DFT results

Al2PAs in R3m, neutral As interstitial, 28-atom cell, from the pure elements / PBEsol / formation energy E_f: 3.16 eV
NaSb2 in Fd-3m, neutral Na vacancy, 48-atom cell, Sb-rich / PET-OMAD-S (machine-learned potential) (remark: doubtful: the cell's symmetry or starting geometry may have kept it from a lower structure) / formation energy E_f: 0.45 eV
LiMnAs in P4/nmm, No. 129, neutral antisite Li on the As sublattice, 24-atom supercell, elemental reference states / RPBE (remark: doubtful: it includes the strain energy of another functional's geometry) / formation energy E_f: 2.74 eV
GaLuO3 in Cm, No. 8, neutral Ga vacancy defect (4-fold site), 30-atom supercell, elemental reference states / r2SCAN+D4 (remark: doubtful: it includes the strain energy of another functional's geometry) / formation energy E_f: 8.98 eV
stannite Cu2HgSiTe4 in I-42m, No. 121, neutral antisite Cu on the Hg sublattice, 32-atom supercell, elemental reference states / PBE+D3(BJ) (remark: doubtful: it includes the strain energy of another functional's geometry) / formation energy E_f: 0.68 eV
CuPt in P4/mmm, No. 123, neutral Cu vacancy defect (next to 12 Cu), Pt-rich case, periodic cell with 24 atoms / PET-MAD-S 1.6 (machine-learned potential) / formation energy E_f: 1.00 eV
TaNbS2Te2 in P-6m2, No. 187, neutral antisite Te on the Nb sublattice, 24-atom supercell, elemental reference states / PBE (remark: doubtful: it includes the strain energy of another functional's geometry) / formation energy E_f: 5.32 eV
NbWCo4 in F-43m, No. 216, neutral antisite W on the Nb sublattice, 24-atom supercell, elemental reference states / MACE-MPA-0 (machine-learned potential) / formation energy E_f: 0.48 eV
Pd2Si in P31m, neutral Si vacancy (site 1 of 2), 27-atom cell, Si-rich / PBE (remark: doubtful: it includes the strain energy of another functional's geometry) / formation energy E_f: 2.19 eV
B6P in R-3m, No. 166, neutral P vacancy defect, P-rich case, periodic cell with 28 atoms / PW91 (remark: doubtful: it includes the strain energy of another functional's geometry) / formation energy E_f: 6.45 eV
HfGeZrTiO8 in C2, neutral O vacancy (next to 1 Ge), 24-atom cell, from the pure elements / r²SCAN / formation energy E_f: 4.28 eV
Hf4CN3 in Cmmm, No. 65, neutral N vacancy defect (site 1 of 2), 32-atom supercell, elemental reference states / PET-MAD-S 1.6 (machine-learned potential) / formation energy E_f: 3.39 eV
Hf3CN2 in P-3m1, neutral Hf vacancy (next to 3 C and 3 N), 24-atom cell, from the pure elements / vdW-DF-cx (remark: doubtful: it includes the strain energy of another functional's geometry) / formation energy E_f: 5.04 eV
hcp Cu in P63/mmc, neutral N interstitial, 36-atom cell, from the pure elements / PBEsol (remark: doubtful) / formation energy E_f: 1.52 eV
CSi3 in P-4m2, neutral C vacancy, 32-atom cell, Si-rich / LDA (remark: doubtful: it includes the strain energy of another functional's geometry) / formation energy E_f: 1.96 eV
KAuF4 in I4/mcm, No. 140, neutral F self-interstitial, 24-atom supercell, elemental reference states / optB88-vdW (remark: doubtful: it includes the strain energy of another functional's geometry) / formation energy E_f: 0.09 eV
InGa2SbBi2 in P3m1, No. 156, neutral Bi vacancy defect (next to 3 Ga and 1 In), 24-atom supercell, elemental reference states / r²SCAN / formation energy E_f: 2.38 eV
WMoSTe3 in P3m1, No. 156, neutral S vacancy defect, 24-atom supercell, elemental reference states / LDA (remark: doubtful: it includes the strain energy of another functional's geometry) / formation energy E_f: 4.48 eV
SnPtSSe3 in P3m1, No. 156, neutral Sn vacancy defect, 24-atom supercell, elemental reference states / PBE (remark: doubtful: it includes the strain energy of another functional's geometry) / formation energy E_f: 3.29 eV
fluorite-type PtAl2 in Fm-3m, No. 225, neutral Al vacancy defect, Al-rich case, periodic cell with 48 atoms / PBEsol / formation energy E_f: 2.56 eV
SiGe in Cm, No. 8, neutral Si vacancy defect (site 1 of 6), Si-rich case, periodic cell with 36 atoms / r²SCAN (remark: doubtful: it includes the strain energy of another functional's geometry) / formation energy E_f: 3.64 eV
Mg3Sb2 in P-3m1, neutral Sb vacancy, under -1.5% of biaxial strain in the (0001) plane, 45-atom cell, Mg-rich / BLYP (remark: doubtful: it includes the strain energy of another functional's geometry) / formation energy E_f: 0.70 eV
Ge5SiN8 in Pm, No. 6, neutral Ge vacancy defect (site 1 of 5), 28-atom supercell, elemental reference states / PBEsol / formation energy E_f: 9.45 eV
In2GaAlO6 in R3, No. 146, neutral Ga vacancy defect, 40-atom supercell, elemental reference states / r²SCAN (remark: doubtful: it includes the strain energy of another functional's geometry) / formation energy E_f: 9.24 eV